AlTaO₄(001) (Pbcn) with a BeSiN₂(100) (Pna2₁) overlayer, coincidence cell 3; r2SCAN+rVV10; work of separation 2.74 J/m²; shortest distance across 1.66 Å; interface dipole -0.266 eV